Relaxed structures from a DFT study of Co at the coincidence interface of Cu(111) with O-terminated α-Al2O3(0001)

They can include metastable forms and reference structures, such as a clean host or a free molecule. Learned potentials proposed many of the starting structures, and made any amorphous part.

A periodic cell (Al32CoCu90O60, net moment 2.6 μB), relaxed in r2SCAN with the first 33 atoms held:
183
Lattice="8.8491 2.1896 0 -6.3208 6.5688 0 -5.0566 1.4597 24.2337" pbc="T T T"
Al -5.668 4.018 20.464
Al -1.266 5.081 20.464
Al -8.868 7.306 20.464
Al -4.425 8.388 20.479
Al -0.605 2.545 20.688
Al 3.775 3.622 20.688
Al -3.803 5.859 20.688
Al 0.632 6.928 20.709
O 2.323 3.228 21.606
O -3.418 7.313 21.606
O -5.859 8.053 21.606
O -2.062 2.115 21.668
O -4.718 2.909 21.668
O -0.275 4.017 21.669
O -2.702 4.812 21.668
O -5.242 5.409 21.669
O -1.436 9.169 21.669
O 1.787 5.976 21.751
O -7.97 6.215 21.751
O -0.77 6.404 21.751
Cu -3.16 3.279 22.769
Cu 0.541 5.309 23.058
Cu -6.769 5.469 23.058
Cu -0.724 7.817 23.058
Cu -5.756 3.238 23.263
Cu -1.898 5.547 23.263
Cu -8.148 7.62 23.263
Cu -0.692 3.242 23.363
Cu 1.855 3.245 23.362
Cu -4.363 5.435 23.363
Cu -5.639 7.639 23.362
Cu -10.747 7.728 23.363
Cu -3.169 7.71 23.362
Cu -3.16 3.277 0.853
Cu 0.627 1.133 1.042
Cu 3.124 1.061 1.04
Cu -0.652 3.283 1.045
Cu 1.938 3.26 1.04
Cu 4.439 3.292 1.044
Cu -4.419 5.448 1.045
Cu 6.922 3.293 1.05
Cu -1.894 5.432 1.051
Cu 0.651 5.461 1.125
Cu 3.19 5.486 1.052
Cu -0.647 7.644 1.125
Cu 1.893 7.676 1.125
Cu -0.636 0.382 3.119
Cu 3.177 2.533 3.086
Cu 5.696 2.548 3.118
Cu -1.904 2.564 3.07
Cu 0.641 2.565 3.088
Cu -3.167 4.715 3.069
Cu -0.632 4.737 3.119
Cu 1.925 4.73 3.118
Cu 4.45 4.736 3.07
Cu -4.44 6.92 3.088
Cu -1.912 6.905 3.118
Cu 3.164 6.922 3.119
Cu 0.635 6.925 3.155
Cu -0.625 1.832 5.143
Cu 1.903 1.813 5.128
Cu 4.442 1.81 5.149
Cu -4.418 3.99 5.144
Cu -1.898 4.009 5.142
Cu 3.185 3.995 5.141
Cu 5.71 4.009 5.142
Cu -3.169 6.179 5.141
Cu 0.639 4.015 5.152
Cu -5.69 6.186 5.155
Cu -0.632 6.196 5.173
Cu 1.905 6.187 5.176
Cu 0.647 8.387 5.175
Cu -1.875 1.085 7.206
Cu 0.641 1.072 7.173
Cu -3.148 3.271 7.198
Cu -0.63 3.284 7.193
Cu 1.9 3.277 7.168
Cu 4.457 3.278 7.187
Cu -4.42 5.44 7.193
Cu -1.893 5.464 7.204
Cu 0.632 5.477 7.227
Cu 3.172 5.452 7.205
Cu 1.898 7.632 7.235
Cu -3.139 7.651 7.161
Cu -0.6 7.653 7.226
Cu 0.629 2.513 9.209
Cu 3.173 2.56 9.18
Cu 1.877 4.742 9.236
Cu -4.386 6.907 9.19
Cu -1.853 6.94 9.234
Cu -1.907 2.533 9.252
Cu 5.701 2.534 9.263
Cu -5.682 4.732 9.271
Cu -3.125 4.708 9.262
Cu -0.613 4.734 9.264
Cu 4.446 4.757 9.261
Cu -6.93 6.884 9.258
Cu 0.641 6.917 9.429
Cu -1.829 1.062 11.221
Cu -0.69 3.218 11.218
Cu 1.857 3.251 11.174
Cu 4.397 3.352 11.228
Cu -4.328 5.44 11.23
Cu 3.1 5.407 11.235
Cu -1.892 5.552 11.232
Cu -3.133 7.72 11.168
Co -5.628 7.583 11.272
Cu 0.54 5.311 11.477
Cu -6.788 5.428 11.478
Cu -0.696 7.815 11.475
Cu -3.161 3.279 11.744
O -2.001 2.15 12.832
O -2.762 4.831 12.829
O 4.151 5.04 12.84
O 1.752 6.004 12.769
O -0.723 6.417 12.769
O 0.88 8.354 12.776
O 2.387 3.27 12.918
O -0.237 3.952 12.893
O -5.221 5.47 12.888
O -3.444 7.234 12.902
O -5.919 8.097 12.916
O -1.497 9.158 12.889
Al -5.662 4.017 13.844
Al -1.268 5.076 13.839
Al -8.867 7.31 13.841
Al -4.402 8.397 13.856
Al -0.616 2.556 14.089
Al 3.781 3.626 14.065
Al -3.803 5.859 14.068
Al 0.632 6.928 14.052
O -6.692 5.029 15.044
O 0.122 5.462 15.043
O -2.25 6.113 15.049
O -0.379 8.104 15.045
O -3.529 1.745 15.058
O 0.899 2.828 15.09
O -1.648 3.728 15.064
O -4.304 4.373 15.06
O 2.784 4.842 15.056
O -4.801 7.022 15.088
O -7.48 7.645 15.053
O -3.046 8.75 15.094
Al -3.164 3.28 15.944
Al 1.268 4.376 15.937
Al -6.321 6.564 15.939
Al -1.894 7.655 15.938
Al -5.691 4.008 16.401
Al -1.265 5.107 16.4
Al -8.847 7.293 16.4
Al -4.424 8.388 16.413
O -2.185 2.268 17.261
O -4.524 2.941 17.262
O 2.239 3.371 17.264
O -0.102 4.045 17.264
O -2.772 4.63 17.262
O -5.353 5.545 17.265
O 1.652 5.73 17.268
O -7.688 6.222 17.268
O -0.916 6.645 17.267
O -3.252 7.314 17.264
O -5.94 7.91 17.265
O -1.497 9.005 17.266
Al -0.63 2.552 18.131
Al 3.793 3.641 18.131
Al -3.796 5.835 18.131
Al 0.632 6.929 18.143
Al -3.16 3.279 18.592
Al 1.269 4.372 18.6
Al -6.322 6.569 18.6
Al -1.901 7.655 18.6
O 0.748 2.868 19.44
O -4.759 6.87 19.44
O -2.943 8.858 19.439
O -3.677 1.785 19.468
O -1.608 3.579 19.468
O -4.196 4.474 19.468
O 2.821 4.697 19.466
O -6.837 5.076 19.495
O 0.234 5.565 19.495
O -2.395 6.148 19.467
O -7.38 7.75 19.467
O -0.35 7.954 19.495

A periodic cell (Al32Cu90O60), relaxed in r2SCAN with the first 33 atoms held:
182
Lattice="8.8491 2.1896 0 -6.3208 6.5688 0 -5.0566 1.4597 24.2337" pbc="T T T"
Al -5.668 4.018 20.464
Al -1.266 5.081 20.464
Al -8.868 7.306 20.464
Al -4.425 8.388 20.479
Al -0.605 2.545 20.688
Al 3.775 3.622 20.688
Al -3.803 5.859 20.688
Al 0.632 6.928 20.709
O 2.323 3.228 21.606
O -3.418 7.313 21.606
O -5.859 8.053 21.606
O -2.062 2.115 21.668
O -4.718 2.909 21.668
O -0.275 4.017 21.669
O -2.702 4.812 21.668
O -5.242 5.409 21.669
O -1.436 9.169 21.669
O 1.787 5.976 21.751
O -7.97 6.215 21.751
O -0.77 6.404 21.751
Cu -3.16 3.279 22.769
Cu 0.541 5.309 23.058
Cu -6.769 5.469 23.058
Cu -0.724 7.817 23.058
Cu -5.756 3.238 23.263
Cu -1.898 5.547 23.263
Cu -8.148 7.62 23.263
Cu -0.692 3.242 23.363
Cu 1.855 3.245 23.362
Cu -4.363 5.435 23.363
Cu -5.639 7.639 23.362
Cu -10.747 7.728 23.363
Cu -3.169 7.71 23.362
Cu -3.16 3.282 0.87
Cu 0.627 1.135 1.052
Cu 3.126 1.066 1.052
Cu -0.652 3.287 1.06
Cu 1.936 3.266 1.053
Cu 4.439 3.297 1.059
Cu 6.924 3.298 1.066
Cu -1.895 5.439 1.067
Cu -4.419 5.451 1.061
Cu 0.648 5.465 1.14
Cu 3.189 5.489 1.066
Cu -0.645 7.65 1.14
Cu 1.894 7.678 1.14
Cu -0.635 0.388 3.145
Cu 3.176 2.542 3.11
Cu -1.905 2.573 3.105
Cu 0.638 2.571 3.111
Cu -3.169 4.724 3.106
Cu 1.921 4.736 3.145
Cu 4.449 4.743 3.104
Cu -4.439 6.928 3.112
Cu -1.912 6.917 3.145
Cu 5.697 2.558 3.15
Cu -0.637 4.746 3.151
Cu 0.634 6.933 3.187
Cu 3.163 6.925 3.151
Cu -0.624 1.842 5.184
Cu 1.903 1.824 5.157
Cu 4.442 1.827 5.189
Cu -4.421 3.997 5.202
Cu -1.903 4.024 5.201
Cu 0.63 4.023 5.189
Cu 3.182 4.004 5.183
Cu 5.712 4.021 5.2
Cu -5.686 6.191 5.189
Cu -3.171 6.195 5.185
Cu -0.64 6.212 5.219
Cu 1.902 6.188 5.218
Cu 0.652 8.4 5.218
Cu 0.656 1.068 7.211
Cu 1.88 3.286 7.21
Cu -3.134 7.686 7.212
Cu -1.851 1.092 7.282
Cu -3.149 3.284 7.285
Cu -0.644 3.298 7.26
Cu 4.461 3.298 7.259
Cu -4.415 5.446 7.262
Cu 3.152 5.445 7.283
Cu -1.902 5.503 7.285
Cu 0.606 5.48 7.275
Cu 1.918 7.628 7.275
Cu -0.598 7.691 7.275
Cu 0.59 2.444 9.241
Cu 3.112 2.661 9.242
Cu -4.285 6.937 9.247
Cu -1.896 2.501 9.345
Cu 1.759 4.71 9.319
Cu -3.099 4.755 9.348
Cu 4.4 4.782 9.345
Cu -6.835 6.821 9.321
Cu -1.837 7.076 9.323
Cu 5.728 2.612 9.369
Cu -5.639 4.693 9.371
Cu -0.685 4.732 9.37
Cu 0.644 6.933 9.379
Cu -1.048 1.224 11.402
Cu -1.741 3.702 11.424
Cu 5.348 4.029 11.425
Cu -4.23 4.294 11.425
Cu 2.86 4.66 11.4
Cu 0.361 5.463 11.43
Cu -2.437 6.136 11.4
Cu 2.046 7.423 11.431
Cu -0.499 7.902 11.43
Cu 0.915 3.091 11.463
Cu -5.033 6.908 11.46
Cu -2.838 8.597 11.461
O 0.417 1.583 12.792
O -2.035 2.158 12.832
O 4.856 2.64 12.816
O 2.43 3.22 12.791
O -0.295 3.974 12.818
O -2.752 4.816 12.832
O 4.155 5.055 12.832
O -5.195 5.414 12.815
O 1.696 5.935 12.8
O -0.761 6.505 12.798
O -3.481 7.227 12.793
O 0.961 8.348 12.799
Al -5.696 4.005 13.824
Al -1.265 5.113 13.824
Al -8.842 7.29 13.824
Al -4.425 8.389 13.817
Al 0.632 6.929 14.043
Al -0.634 2.56 14.053
Al 3.801 3.641 14.052
Al -3.801 5.828 14.052
O -3.522 1.738 15.042
O 0.902 2.839 15.029
O -1.646 3.738 15.042
O -4.315 4.363 15.042
O 2.777 4.824 15.036
O -6.689 5.023 15.039
O 0.113 5.464 15.039
O -2.263 6.124 15.035
O -4.811 7.019 15.029
O -7.467 7.649 15.036
O -0.378 8.11 15.039
O -3.046 8.739 15.029
Al -3.161 3.28 15.925
Al 1.262 4.376 15.925
Al -6.321 6.561 15.925
Al -1.894 7.66 15.925
Al -5.691 4.007 16.389
Al -1.265 5.107 16.39
Al -8.847 7.293 16.39
Al -4.425 8.389 16.385
O -2.184 2.269 17.247
O -4.524 2.939 17.247
O 2.241 3.367 17.237
O -0.101 4.04 17.248
O -2.774 4.631 17.247
O -5.349 5.549 17.248
O -3.257 7.317 17.237
O -5.937 7.913 17.237
O -1.504 9.007 17.248
O 1.651 5.728 17.257
O -7.687 6.222 17.257
O -0.918 6.646 17.257
Al -0.629 2.549 18.125
Al 3.79 3.642 18.125
Al -3.794 5.837 18.125
Al 0.632 6.929 18.138
Al -3.161 3.279 18.585
Al 1.268 4.372 18.593
Al -6.321 6.568 18.593
Al -1.9 7.656 18.593
O 0.749 2.866 19.429
O -4.758 6.871 19.429
O -2.945 8.858 19.429
O -3.677 1.783 19.459
O -1.607 3.579 19.459
O -4.197 4.474 19.459
O 2.821 4.696 19.456
O -6.837 5.075 19.487
O 0.233 5.565 19.487
O -2.396 6.149 19.456
O -7.378 7.751 19.456
O -0.349 7.955 19.487

A periodic cell (Al32CoCu89O60, net moment 3.2 μB), relaxed in r2SCAN with the first 33 atoms held:
182
Lattice="8.8491 2.1896 0 -6.3208 6.5688 0 -5.0566 1.4597 24.2337" pbc="T T T"
Al -5.668 4.018 20.464
Al -1.266 5.081 20.464
Al -8.868 7.306 20.464
Al -4.425 8.388 20.479
Al -0.605 2.545 20.688
Al 3.775 3.622 20.688
Al -3.803 5.859 20.688
Al 0.632 6.928 20.709
O 2.323 3.228 21.606
O -3.418 7.313 21.606
O -5.859 8.053 21.606
O -2.062 2.115 21.668
O -4.718 2.909 21.668
O -0.275 4.017 21.669
O -2.702 4.812 21.668
O -5.242 5.409 21.669
O -1.436 9.169 21.669
O 1.787 5.976 21.751
O -7.97 6.215 21.751
O -0.77 6.404 21.751
Cu -3.16 3.279 22.769
Cu 0.541 5.309 23.058
Cu -6.769 5.469 23.058
Cu -0.724 7.817 23.058
Cu -5.756 3.238 23.263
Cu -1.898 5.547 23.263
Cu -8.148 7.62 23.263
Cu -0.692 3.242 23.363
Cu 1.855 3.245 23.362
Cu -4.363 5.435 23.363
Cu -5.639 7.639 23.362
Cu -10.747 7.728 23.363
Cu -3.169 7.71 23.362
Cu -3.159 3.283 0.87
Cu 0.628 1.135 1.052
Cu 3.128 1.067 1.054
Cu -0.65 3.288 1.06
Cu 1.937 3.267 1.054
Cu 4.441 3.297 1.059
Cu 6.925 3.298 1.066
Cu -1.894 5.439 1.067
Cu -4.418 5.452 1.06
Cu 0.65 5.466 1.14
Cu 3.19 5.489 1.066
Cu -0.644 7.65 1.139
Cu 1.895 7.678 1.139
Cu -0.632 0.388 3.145
Cu 3.179 2.543 3.111
Cu -1.903 2.574 3.103
Cu 0.641 2.572 3.112
Cu 5.7 2.559 3.149
Cu -3.167 4.725 3.105
Cu 1.924 4.738 3.145
Cu 4.452 4.745 3.103
Cu -4.436 6.929 3.112
Cu -1.908 6.918 3.145
Cu 3.166 6.926 3.15
Cu -0.634 4.747 3.152
Cu 0.637 6.934 3.185
Cu -0.621 1.844 5.182
Cu 1.907 1.827 5.158
Cu 4.446 1.83 5.188
Cu -4.417 4 5.198
Cu -1.899 4.027 5.199
Cu 0.634 4.025 5.19
Cu 3.186 4.007 5.184
Cu 5.717 4.024 5.197
Cu -5.682 6.194 5.189
Cu -3.167 6.198 5.184
Cu -0.636 6.215 5.218
Cu 1.905 6.191 5.217
Cu 0.656 8.403 5.217
Cu 0.658 1.076 7.214
Cu 1.885 3.289 7.216
Cu -3.131 7.691 7.211
Cu -1.847 1.095 7.281
Cu -3.146 3.29 7.28
Cu -0.64 3.299 7.262
Cu 4.471 3.304 7.253
Cu -4.41 5.451 7.261
Cu -1.899 5.508 7.28
Cu 0.61 5.481 7.273
Cu 3.159 5.452 7.279
Cu 1.922 7.631 7.274
Cu -0.594 7.693 7.275
Cu 3.135 2.67 9.238
Cu -4.276 6.946 9.246
Cu -1.894 2.506 9.34
Co 0.604 2.463 9.278
Cu 1.77 4.726 9.314
Cu -3.094 4.762 9.348
Cu 4.409 4.79 9.343
Cu -6.827 6.827 9.32
Cu -1.83 7.079 9.323
Cu 5.737 2.616 9.367
Cu -5.631 4.702 9.371
Cu -0.68 4.743 9.362
Cu 0.649 6.941 9.378
Cu -1.034 1.239 11.398
Cu -1.73 3.706 11.421
Cu 5.352 4.028 11.423
Cu -4.226 4.29 11.424
Cu 2.866 4.651 11.394
Cu 0.363 5.467 11.426
Cu -2.431 6.135 11.401
Cu 2.047 7.426 11.43
Cu -0.504 7.905 11.431
Cu 0.913 3.099 11.49
Cu -5.035 6.908 11.458
Cu -2.85 8.592 11.458
O 0.415 1.573 12.807
O -2.034 2.155 12.83
O 4.855 2.638 12.812
O 2.428 3.216 12.799
O -0.292 3.97 12.829
O -2.749 4.812 12.83
O 4.154 5.052 12.83
O -5.192 5.411 12.813
O 1.696 5.934 12.795
O -0.761 6.501 12.798
O -3.48 7.224 12.793
O 0.96 8.345 12.796
Al -5.696 4.002 13.821
Al -1.265 5.111 13.826
Al -8.842 7.288 13.821
Al -4.424 8.383 13.822
Al 0.632 6.927 14.041
Al -0.635 2.556 14.058
Al 3.801 3.638 14.052
Al -3.801 5.824 14.051
O -3.522 1.736 15.04
O 0.903 2.835 15.035
O -1.646 3.735 15.045
O -4.315 4.36 15.04
O 2.776 4.823 15.035
O -6.689 5.021 15.038
O 0.114 5.463 15.041
O -2.264 6.121 15.036
O -4.809 7.014 15.032
O -7.469 7.646 15.038
O -0.379 8.108 15.038
O -3.045 8.737 15.031
Al -3.162 3.277 15.925
Al 1.262 4.374 15.926
Al -6.321 6.558 15.926
Al -1.894 7.657 15.925
Al -5.691 4.005 16.388
Al -1.265 5.105 16.39
Al -8.847 7.291 16.389
Al -4.425 8.387 16.388
O -2.184 2.267 17.247
O -4.524 2.937 17.247
O 2.241 3.365 17.239
O -0.101 4.039 17.249
O -2.775 4.629 17.248
O -5.35 5.547 17.248
O -3.257 7.315 17.239
O -5.937 7.911 17.239
O -1.503 9.006 17.248
O 1.652 5.726 17.257
O -7.687 6.22 17.257
O -0.918 6.645 17.258
Al -0.63 2.548 18.125
Al 3.791 3.64 18.125
Al -3.795 5.835 18.125
Al 0.632 6.927 18.138
Al -3.161 3.278 18.584
Al 1.268 4.371 18.593
Al -6.321 6.567 18.593
Al -1.9 7.655 18.593
O 0.749 2.865 19.43
O -4.758 6.871 19.43
O -2.945 8.857 19.43
O -3.677 1.783 19.459
O -1.607 3.579 19.46
O -4.197 4.473 19.459
O 2.821 4.695 19.457
O -6.837 5.074 19.487
O 0.233 5.564 19.487
O -2.396 6.148 19.457
O -7.378 7.75 19.457
O -0.349 7.955 19.487
